DFT results

Ge7Si (P-4m2, no. 115) by LAK => calculated band-gap energy 0.65 eV